Computed values

AgMg2GaS4 in I-42m / r²SCAN / static permittivity: 7